Calculated properties

1. Cu5Mo4O12(110) surface (#12): r²SCAN surface energy σ 0.6 J m-2